α-Al2O3 (R-3c), C on Al's site next to C on Al's site, charge +3, spin 1/2, about C1 symmetry, nucleus: Al with 5 O at 1.82 to 1.99 Å, 1.99 Å from the atom with the most spin / r²SCAN on HSE06 geometries / aluminum-27 nuclear quadrupole coupling eQV_zz/h 7.65 MHz / atomic spin population (Voronoi partitioning) -0.006 electrons
w-AlN, Al-site P (PAl), charge -1, spin 1/2, about Cs symmetry, nucleus: Al with 4 N at 1.87 to 1.90 Å, 6.63 Å from the atom with the most spin, mean of 2 alike / PBEsol on HSE06 geometries (remark: this charge is never the stable one) / aluminum-27 nuclear quadrupole coupling eQV_zz/h 1.96 MHz / atomic spin population (Voronoi partitioning) 0.003 electrons
cubic Y$_{2}$O$_{3}$, N-Al pair (NO–AlY), charge +2, spin 1/2, on the Y site with 6 O at a mean 2.28 Å, about C1 symmetry, nucleus: Al with 3 O at 1.78 to 1.81 Å and 1 N at 1.92 Å, part of the defect, 1.92 Å from the atom with the most spin / HSE06 hybrid DFT (remark: the sign means little, as η is near 1) / aluminum-27 nuclear quadrupole coupling eQV_zz/h -6.12 MHz / asymmetry of the EFG tensor 0.99
4H-SiC (P6$_{3}$mc), Al-Al pair (AlSi–AlSi), 4H polytype, charge -1, spin 1/2, on the hexagonal site of Si and the hexagonal site of Si, about Cs symmetry, nucleus: Al with 4 C at 1.96 to 2.01 Å, part of the defect, 2.0 Å from the atom with the most spin, mean of 2 alike / DD-PBE0 on HSE06 geometries / aluminum-27 nuclear quadrupole coupling eQV_zz/h 7.65 MHz / atomic spin population (Voronoi partitioning) 0.028 electrons